Simulation summary

Formula; System; Theory; Remark; Result
Si(111) with one H on each top Si atom; etch step (*Si)SiHF2 + HF(g) → *SiH + SiHF3(g) (HF breaking the last Si-Si back bond), 1.15 nm² cell; transition-state theory on rev-vdW-DF2//r2SCAN+rVV10; r2SCAN+rVV10 missed its lab check on barriers; "log10 of the rate of crossing the barrier in s⁻¹ (from the gas at 1 Torr, per free site, 25 °C) -15.0; log10 of the rate of crossing the barrier in s⁻¹ (from the gas at 1 Torr, per free site, 250 °C) -7.5; log10 of the rate of crossing the barrier in s⁻¹ (from the gas at 1 Torr, per free site, 600 °C) -3.4; log10 of the rate constant of crossing the barrier in s⁻¹ (from the adsorbed state, 25 °C) -9.2; log10 of the rate constant of crossing the barrier in s⁻¹ (from the adsorbed state, 250 °C) -0.4"
amorphous SiO2 with 4.1 OH per nm²; etch step (*O)3SiF + H2O(g) → (*O)2SiF(OH) + *OH (H2O breaking the Si-O back bond), at a site where one Si atom starts bonded to F at 1.58, O at 1.60, O at 1.61, O at 1.64 Å, 1.45 nm² cell; transition-state theory on rev-vdW-DF2//r2SCAN+rVV10; "r2SCAN+rVV10 missed its lab check on barriers; a higher saddle may lie on the way; one patch of a glass that a learned potential made; one site of one small amorphous model; the reference surface relaxed to a lower form; the surface is metastable, as it has a lower form"; "log10 of the rate of crossing the barrier in s⁻¹ (from the gas at 1 Torr, per free site, 25 °C) -8.6; log10 of the rate of crossing the barrier in s⁻¹ (from the gas at 1 Torr, per free site, 250 °C) -4.4; log10 of the rate of crossing the barrier in s⁻¹ (from the gas at 1 Torr, per free site, 600 °C) -2.0; log10 of the rate constant of crossing the barrier in s⁻¹ (from the adsorbed state, 25 °C) -7.4; log10 of the rate constant of crossing the barrier in s⁻¹ (from the adsorbed state, 250 °C) 0.8; log10 of the rate constant of crossing the barrier in s⁻¹ (from the adsorbed state, 600 °C) 5.2"